Computed values

Q: What does vdW-DF2 give for O1-nickel dioxide (P-3m1) (+1.6% [1-100] uniaxial strain, lateral dimensions fixed) (remark: doubtful: it relaxed to a cell whose proportions differ from the given one's by over 8%)?
A: The min. optical phonon freq. at Γ (imag. as negative) is 444.6 cm⁻¹.

Q: What does EAM (force field) give for Al3Ni5 (Cmmm) ((010) in-plane biaxial strain of +3%)?
A: The min. optical phonon freq. at Γ (imag. as negative) is 104.1 cm⁻¹.

Task: estimate the PET-OMat-S (machine-learned potential) result for CdBa4Te5 (I4/mmm).
Answer: min. optical phonon freq. at Γ (imag. as negative) -82.98 cm⁻¹

Task: estimate the PET-OMat-S (machine-learned potential) result for Cr4MnCaSe8 (F-43m) (-0.5% strain applied along the [111] axis).
Answer: min. optical phonon freq. at Γ (imag. as negative) 74.35 cm⁻¹

Q: What does MACE-MPA-0 (machine-learned potential) give for InZn2Nb3 (P4/mmm) (at the lattice parameters of Hf3Zn2In)?
A: The min. optical phonon freq. at Γ (imag. as negative) is 73.01 cm⁻¹.

Q: What does r²SCAN give for Be2HgCd2S5 (R3m)?
A: The min. optical phonon freq. at Γ (imag. as negative) is 22.42 cm⁻¹.

Task: estimate the optB88-vdW result for TaBaN2 (R-3m).
Answer: min. optical phonon freq. at Γ (imag. as negative) 31.67 cm⁻¹

Task: estimate the GGA-PBEsol result for Ti3Pt3Pb2Si (P3m1).
Answer: min. optical phonon freq. at Γ (imag. as negative) 53.51 cm⁻¹